Calculated properties

LiTaO₃ (R3c), LiNbO₃-type phase, stretched in the [0001] direction under uniaxial stress conditions | RPBE (remark: not checked against measurements; in r2SCAN an instability sets in before the peak) | engineering tensile strain at the peak stress 17.5 %
Fe (Im-3m), [111] tensile deformation with full transverse and shear relaxation | DFT-PBEsol (remark: not checked against measurements; functionals differ widely for this metal; in PBEsol an instability sets in before the peak) | engineering tensile strain at the peak stress 30 %
TaN (P-6m2), WC-type phase, stretched in the [2-1-10] direction under uniaxial stress conditions | DFT-PBEsol (remark: not checked against measurements) | engineering tensile strain at the peak stress 25 %
SiC (P6₃mc), 4H, tensile loading ∥ [10-11], uniaxial stress state | RPBE (remark: not checked against measurements) | engineering tensile strain at the peak stress 18.5 %